When orthorhombic Al1 B5 N6 (#38) (at a pressure of 1.5 GPa) is calculated with GFN1-xTB (tight binding) (remark: doubtful), the hole effective mass (harmonic mean over directions) is 1.798 m₀. We ran GFN1-xTB (tight binding) on monoclinic ordered MoSe1.75Te0.25 (#8) (+2% [001] uniaxial strain) and found that its hole effective mass (harmonic mean over directions) is 2.310 m₀. When orthorhombic ordered In0.75Ga0.25P (#38) (biaxially strained by +1.5% in the (001) plane, cell otherwise fixed) is calculated with LDA, the hole effective mass (harmonic mean over directions) is 0.107 m₀, the strain energy per atom is 5.362 meV atom⁻¹ and the mean in-plane stress (negative in compression) is 2.314 GPa. We ran LAK on orthorhombic ordered KCl0.75Br0.25 (#47) and found that its hole effective mass (harmonic mean over directions) is 1.017 m₀. We ran optB88-vdW on an isolated sheet of lead selenide (PbSe) and found that its hole effective mass (harmonic mean over directions) is 0.148 m₀. We ran r²SCAN on monoclinic ordered Sn0.5Si0.5O2 (#3) and found that its hole effective mass (harmonic mean over directions) is 2.947 m₀. We ran r²SCAN on LaNbO4 (P-4m2) and found that its hole effective mass (harmonic mean over directions) is 5.965 m₀. We ran r²SCAN on Zr2BiAs3S12 (Pm) (remark: doubtful) and found that its hole effective mass (harmonic mean over directions) is 1.553 m₀. When gamma-Si3N4 (biaxially strained by -1.6% in the (110) plane) is calculated with GFN1-xTB (tight binding), the hole effective mass (harmonic mean over directions) is 0.902 m₀, the strain energy per atom is 8.388 meV atom⁻¹ and the mean in-plane stress (negative in compression) is -9.534 GPa. We ran r²SCAN on TaSbO5 (Pmma) and found that its hole effective mass (harmonic mean over directions) is 2.181 m₀. Measurements on unstrained SiC (4H, P63mc) find a hole mass of 1 m_e (density-of-states). When 33R-SiC (uniaxial ε_[1-100] = -3%, ε_⊥ = 0) is calculated with LDA, the hole effective mass (harmonic mean over directions) is 0.678 m₀, the strain energy per atom is 15.22 meV atom⁻¹ and the stress along the uniaxial loading direction (positive for tension) is -16.11 GPa. We ran PBE on tetragonal lead zirconium tin oxide (Pb2ZrSnO6) (#123) (remark: doubtful) and found that its hole effective mass (harmonic mean over directions) is 1.753 m₀.